Calculations on SiHOC(CH3)(CHC(CH3)(O))* → acac* + SiH* on Ru(10-15) (acac: acetylacetonate) with harmonic transition-state theory on r2SCAN+rVV10//rev-vdW-DF2 (remark: the same calculation in rev-vdW-DF2 missed its lab check on barriers; a bond is so stretched that an adsorbate may be little more than its pieces; the saddle has no imaginary mode on a rigid slab; a lower path, on which other bonds change too, may exist; the barrier may be far too high, as the path may not begin at the reactant's lowest pose; the saddle is mainly another motion than the bond's breaking) yield a log10 of the forward rate constant in s⁻¹ at 200 °C of -2.0, a log10 of the forward rate constant in s⁻¹ at 300 °C of 0.7 and a log10 of the forward rate constant in s⁻¹ at 400 °C of 2.5.